Calculated properties

compound & symmetry & system & functional & remark & result & measured \\
\hline
SrI$_{2}$ & Pbca & (010) face, 22.7 Å film & GGA-PBEsol & - & EA 2.77 eV & - \\
PtNi$_{3}$ & R$\bar{3}$m & - & BEEF-vdW & - & density of electronic states g(E) within roughly 0.2 eV on either side of the Fermi level 1.524 states/eV per atom; mean magnitude of the group velocity on the Fermi surface 2.727 10⁵ m/s; spin polarization near E$_{F}$ -77.24 %; highest spin magnetic moment among all atomic sites 0.711 Bohr magnetons & - \\
TaRhNiCu & I$\bar{4}$m2 & - & HSE & - & calculated energy gap 0.00 eV & - \\
Cd$_{5}$HgS$_{2}$Se$_{4}$ & P3 & Cd-site Ag (Ag$_{\mathrm{Cd}}$) (next to 1 S and 3 Se), 1 in 15 & r²SCAN+D3(BJ)-ATM & doubtful & total magnetic moment per cell 0.500 Bohr magnetons; highest spin magnetic moment among all atomic sites 0.074 Bohr magnetons & - \\
Mn$_{4}$FeRu$_{3}$Ni$_{4}$Ga$_{4}$ & P$\bar{4}$3m & - & HSE & - & calculated energy gap 0.00 eV & - \\
IrCo14Ni & P4/mmm & neutral Ir-on-Co antisite (site 2 of 5), 32-atom cell & GGA-PBEsol & - & density of electronic states g(E) within roughly 0.4 eV on either side of the Fermi level 1.307 states/eV per atom; spin polarization near E$_{F}$ -36.00 %; total magnetic moment per cell 44.56 Bohr magnetons; highest spin magnetic moment among all atomic sites 1.719 Bohr magnetons & - \\
alpha-Ti & - & substitutional Ga (Ga$_{\mathrm{Ti}}$), 1 in 36 & SevenNet-0 (machine-learned potential) & - & substitution energy E$_{sub}$ -1.47 eV & - \\
In$_{2}$GeSTe$_{2}$ & I4mm & (110) face, 11.8 Å film & MACE-MPA-0 (machine-learned potential) & - & surface energy γ 0.04 J/m2 & - \\
Ir$_{2}$InO$_{6}$ & P$\bar{3}$1m & neutral O vacancy (V$_{\mathrm{O}}$), 27-atom cell & r²SCAN & doubtful & density of electronic states g(E) within roughly 0.4 eV on either side of the Fermi level 0.445 states/eV per atom; total magnetic moment per cell 4.657 Bohr magnetons; highest spin magnetic moment among all atomic sites 0.521 Bohr magnetons & - \\
Ti$_{4}$Ru$_{8}$SnGe$_{3}$ & Pm$\bar{3}$m & - & SOGGA & doubtful: it includes the strain energy of another functional's geometry & ΔE$_{f}$ -0.70 eV/atom & - \\
anti-CdI2-type Ta$_{2}$C & - & - & SCAN+rVV10 & - & density of electronic states g(E) within roughly 0.4 eV on either side of the Fermi level 0.236 states/eV per atom & - \\
MoTe$_{2}$ & P$\bar{6}$m2 & ultrathin sheet, 1 layer & HSE & - & calculated energy gap 1.48 eV & MoTe2 (P63/mmc): optical gap 1.1 eV (monolayer, direct) \\
Ba$_{2}$Mg$_{17}$ & R$\bar{3}$m & neutral Ba vacancy (V$_{\mathrm{Ba}}$), 38-atom cell, Ba-rich & GGA-PBEsol & - & E$_{f}$ 2.80 eV & - \\
Ti$_{5}$Si$_{3}$O & P6$_{3}$/mcm & neutral N interstitial (N$_{\mathrm{i}}$), 36-atom cell & r²SCAN+rVV10 & - & density of electronic states g(E) within roughly 0.4 eV on either side of the Fermi level 0.475 states/eV per atom & - \\
Ba$_{2}$ScBiO$_{2}$Te$_{3}$ & Cm & - & GGA-PBEsol & - & mixing energy relative to Ba$_{2}$Bi$_{2}$O$_{2}$Te$_{3}$ and Ba$_{2}$Sc$_{2}$O$_{2}$Te$_{3}$ in the C2/m structure 8.849 meV per atom & - \\
Ti3CoPd2 & P4/mmm & (101) surface, 10.8 Å film & GGA-PBEsol & - & surface energy γ 2.37 J/m2 & - \\
NaIrPb$_{2}$O$_{6}$ & R3 & neutral Na vacancy (V$_{\mathrm{Na}}$), 40-atom cell & r²SCAN & - & average outward relaxation of the first-neighbor shell around the defect 0.028 angstrom; largest atomic shift in the host crystal 0.286 angstrom & - \\
LiNbO3-type MgTiO3 & R3c & Mn substituting for Ti, 25% Mn & GGA-PBEsol & - & calculated width of the largest electronic gap close to E$_{F}$ 1.903 eV; calculated E$_{gap}$ (HOMO-LUMO) 1.903 eV & undoped MgTiO3 (R-3): band gap 3.7 eV (298 K) \\
In6P3AsSb2 & Pm & Si substituting for P (site 2 of 3), 1 in 6 & HSE & - & calculated E$_{gap}$ (HOMO-LUMO) 0.000 eV & - \\
Co3Si & Pmmn & (100) surface, 5.9 Å film & r²SCAN+rVV10 & - & E$_{vac}$ − E$_{F}$ 4.96 eV & - \\
LaYSc$_{2}$Zn$_{2}$In$_{2}$ & P$\bar{4}$m2 & - & r²SCAN & - & density of electronic states g(E) within roughly 0.4 eV on either side of the Fermi level 0.721 states/eV per atom; polycrystalline shear modulus in the Voigt-Reuss-Hill approximation 29.84 GPa; modulus of elasticity (Hill average) 77.34 GPa; isotropic Poisson ratio (VRH) 0.296; longitudinal sound speed in the polycrystalline material 4.188 km s⁻¹; polycrystalline transverse sound velocity 2.255 km s⁻¹ & - \\
Li2Tl & Cmcm & In substituting for Tl, 1 in 12 & GGA-PBEsol & - & substitution energy E$_{sub}$ -0.11 eV & - \\
HfSi$_{6}$C$_{7}$ & Imm2 & - & GFN1-xTB (tight binding) & doubtful & orientationally averaged effective hole mass (harmonic average) 4.213 m_0 & - \\
FeB4 & P63/mmc & (10-10) surface, 4.9 Å film & HSE & - & E$_{vac}$ − E$_{F}$ 4.35 eV & - \\
TiCo$_{2}$P$_{2}$ & P$\bar{3}$m1 & (11$\bar{2}$0) face, 5.4 Å film & r²SCAN & - & E$_{vac}$ − E$_{F}$ 4.54 eV & - \\
Ti4MoC4N & R-3m & - & r²SCAN+D3(BJ)-ATM & - & density of electronic states g(E) within roughly 0.4 eV on either side of the Fermi level 0.319 states/eV per atom & - \\
CaMnF$_{6}$ & C2/m & (100) face, 11.7 Å film & PET-OMat-S (machine-learned potential) & - & surface energy γ 0.28 J/m2 & - \\
NaRhS$_{2}$ & P$\bar{3}$m1 & - & HSE12s & - & calculated energy gap 2.38 eV & - \\
YCu$_{3}$Ga$_{2}$ & P6$_{3}$/mmc & - & GGA-PBEsol & - & stiffness matrix element C33 152.1 GPa; stiffness matrix element C44 38.55 GPa; isotropic Poisson ratio (VRH) 0.330; longitudinal sound speed in the polycrystalline material 4.688 km s⁻¹; polycrystalline transverse sound velocity 2.361 km s⁻¹; Debye temperature Θ$_{D}$ from the average sound velocity 314.9 K & - \\
ScAgH4Cr2O10 & P-1 & neutral H interstitial, 36-atom cell & N12-SX & doubtful & calculated width of the largest electronic gap close to E$_{F}$ 2.087 eV & - \\
SrAs$_{2}$O$_{6}$ & P6$_{3}$/mcm & - & r²SCAN+D3(BJ) & - & average volume per atom 12.3 Å^3/atom & - \\
HfZr4Se10 & C2/m & - & r²SCAN+D3(BJ) & - & average volume per atom 25.5 Å^3/atom & - \\